[r²SCAN] Sc2MnAl [No. 123]: volume dependence of the magnetic moment, ∂ln m/∂ln V = 0.59, bulk modulus = 72.2 GPa
[r²SCAN] Sr4YTi3O12 [No. 229]: ε1 at 633 nm = 4.2, imaginary permittivity ε″ at 633 nm = 0.19